Task: estimate the vdW-DF-cx result for a neutral I-on-Pd antisite in Rb2PdI6 (space group I4/m) (36-atom cell, from the pure elements) (remark: doubtful: it includes the strain energy of another functional's geometry).
Answer: formation energy 0.79 eV